First-principles data

We ran one-shot HSE06 on r2SCAN+rVV10 orbitals and geometries on a free-standing HfO2 slab (parent phase: monoclinic P21/c, orientation: (001), cation layers: 6) (2×1 cell, bare, 1 Mg on Hf sites and 1 O vacancy per 53 Å² cell, dopants in the middle layers) (remark: not checked against measurements) and found that its Mg incorporation energy from rock salt MgO with monoclinic HfO2 formed is 1.983 eV per Mg.

When a free-standing ZrO2 slab (parent phase: polar orthorhombic Pca21, orientation: (100), cation layers: 6) (clean 1×2 slab, polar direction c, 1 V_O and 1 substitutional Mg on Zr sites per 51 Å² cell, dopants in cation layer 2 (surface = 1)) is calculated with PBEsol on r2SCAN+rVV10 geometries (remark: not checked against measurements), the Mg incorporation energy from rock salt MgO with monoclinic ZrO2 formed is 0.646 eV per Mg and the change in vacuum-level discontinuity on dopant incorporation (surface near the dopants minus remote surface) is 0.16 eV.

We ran r2SCAN on r2SCAN+rVV10 geometries on a free-standing (0001) film of 7 cation layers cut from α (corundum, R-3c) Al2O3 (indexed on a 4.8 × 4.8 × 13.0 Å cell, 2×2 cell, bare, doped with 2 Mg for Al and 1 O vacancy per 78 Å² cell, dopants in the outermost cation layer) (remark: not checked against measurements) and found that its solution energy (taking up rock-salt MgO and giving off corundum) is 1.094 eV per Mg and its change in vacuum-level discontinuity on dopant incorporation (surface near the dopants minus remote surface) is -1.19 eV.

When anatase TiO2 (101) (bulk I41/amd, free-standing slab, 6 cation layers) (2×1 cell, bare, 1 Mg on Ti sites and 1 O vacancy per 39 Å² cell, dopants in the middle layers) is calculated with r2SCAN+rVV10 (remark: not checked against measurements), the solution energy (taking up rock-salt MgO and giving off rutile TiO2) is 1.607 eV per Mg and the absolute change in vacuum-level offset upon doping is 0.06 eV.